DFT results

[hybrid DFT (HSE06)] Cl6 K1 Sb1 [Fm-3m]: calculated least direct gap = 3.06 eV
[HSEsol] Cs4Sb2I3Cl9 [Cm]: volume = 36 Å³/atom
[r²SCAN+rVV10] matlockite-type SrIF: density = 4.90 g/cm³, energy above competing phases = -61 meV/atom, cohesive energy = 4.60 eV/atom
[the RPA on formation and cohesion (on PBEsol's orbitals)] N1 Na1 Sn1 [P6_3mc] (remark: from white Sn): formation energy by the RPA = -0.18 eV per atom
[DFT (r2SCAN)] Ni1 Os1 Ti2 [Fm-3m]: density = 10.16 g/cm³
[DFT (r2SCAN)] Mo1 Ni8 W1 [P4/m]: density = 10.97 g/cm³, energy above competing phases = 3 meV/atom, cohesive energy = 5.13 eV/atom, states at Fermi level = 0.98 per eV per atom
[DFT (r2SCAN)] O8 Sc1 Se2 Tl1 [P-3m1]: net magnetic moment = 0.0 μB/atom
[r²SCAN+rVV10] Br1 Cl1 Tl2 [P2_1/m]: formation energy = -1.0 eV/atom